Calculated properties

Task: estimate the RPBE result for the (001) surface of La2CoSb4 (#115).
Answer: adsorption energy of N by RPBE -0.05 eV

Q: What does RPBE give for the (0001) surface of Ti4NH3 (#166)?
A: The adsorption energy of N by RPBE is -2.93 eV.

Task: estimate the RPBE result for the (010) surface of Mn11Sb8 (#31).
Answer: adsorption energy of N by RPBE -1.20 eV

Q: What does RPBE give for Cu5Al6 (Immm)?
A: The adsorption energy of N by RPBE is -0.11 eV.

Q: What does RPBE give for the (20-21) surface of YNi6Si4 (#187)?
A: The adsorption energy of N by RPBE is -0.27 eV.

Task: estimate the RPBE result for Sc5Sb4Se (Immm).
Answer: adsorption energy of N by RPBE 0.32 eV

Task: estimate the RPBE result for the (11-21) surface of ZrSn2 (#180).
Answer: adsorption energy of N by RPBE -1.04 eV

Task: estimate the RPBE result for the (001) surface of Gd2Co2AlC (#71).
Answer: adsorption energy of N by RPBE -0.49 eV

Q: What does RPBE give for the (111) surface of FeCo3 (#221) (slab: large)?
A: The adsorption energy of N by RPBE is -0.44 eV, the adsorption energy of O by RPBE is -0.21 eV and the adsorption energy of N less that of O by RPBE is -0.225 eV.

Task: estimate the RPBE result for the (0001) surface of Sr2Pd3 (#194).
Answer: adsorption energy of N by RPBE 0.93 eV

Q: What does RPBE give for the (111) surface of ErTl7 (#225) (remark: relaxed again to a volume 13% larger than its try's)?
A: The adsorption energy of N by RPBE is 0.44 eV.

Q: What does RPBE give for Ti8N5 (#115)?
A: The adsorption energy of N by RPBE is -3.60 eV.

Q: What does RPBE give for HfZr2O (#52) (remark: −2.90 eV on another face)?
A: The adsorption energy of N by RPBE is -3.35 eV.

Q: What does RPBE give for the (210) surface of MnFeGa (#62) (slab: large)?
A: The adsorption energy of N by RPBE is -0.75 eV, the adsorption energy of O by RPBE is -0.43 eV and the adsorption energy of N less that of O by RPBE is -0.32 eV.

Task: estimate the RPBE result for the (010) surface of La2Ir5B4 (#69).
Answer: adsorption energy of N by RPBE -1.47 eV

Q: What does RPBE give for the (103) surface of Tb3InS (#62)?
A: The adsorption energy of N by RPBE is -2.26 eV.

Task: estimate the RPBE result for the (110) surface of Zr4CoBi2 (#140).
Answer: adsorption energy of N by RPBE -2.31 eV

Q: What does RPBE give for La2AuZn3 (#69)?
A: The adsorption energy of N by RPBE is -1.17 eV.

Q: What does RPBE give for the (001) surface of Y5NiS4 (I4/m)?
A: The adsorption energy of N by RPBE is -1.05 eV.

Task: estimate the RPBE result for the (101) surface of Ta6V3Ni3C2 (#44).
Answer: adsorption energy of N by RPBE -2.21 eV

Task: estimate the RPBE result for the (110) surface of Pt2Mo-type MoNi2 (Immm).
Answer: adsorption energy of N by RPBE -0.49 eV

Task: estimate the RPBE result for CaAgBi (#186) (remark: +1.25 eV on another face).
Answer: adsorption energy of N by RPBE 1.54 eV

Q: What does RPBE give for the (0001) surface of Ca5InAl5 (#187)?
A: The adsorption energy of N by RPBE is -0.71 eV.

Q: What does RPBE give for Sr3Ni6As4P2 (#71)?
A: The adsorption energy of N by RPBE is 0.07 eV.

Q: What does RPBE give for the (001) surface of Ti9In3O2 (#12)?
A: The adsorption energy of N by RPBE is -2.94 eV.

Task: estimate the RPBE result for the (001) surface of iron digermanide (#140) (slab: large).
Answer: adsorption energy of N by RPBE 0.77 eV

Task: estimate the RPBE result for the (100) surface of Y4GeSe3 (I4/mmm).
Answer: adsorption energy of N by RPBE -0.05 eV

Task: estimate the RPBE result for the (001) surface of Y2Ir (Pnma).
Answer: adsorption energy of N by RPBE -1.25 eV

Task: estimate the RPBE result for the (100) surface of Ti8CN7 (#225).
Answer: adsorption energy of N by RPBE 0.04 eV

Q: What does RPBE give for the (110) surface of GdHg (#221)?
A: The adsorption energy of N by RPBE is -1.20 eV.

Q: What does RPBE give for the (110) surface of Mg17HgAl11 (#8)?
A: The adsorption energy of N by RPBE is -0.60 eV.

Q: What does RPBE give for the (110) surface of RhCuGa2 (#225)?
A: The adsorption energy of N by RPBE is 1.10 eV.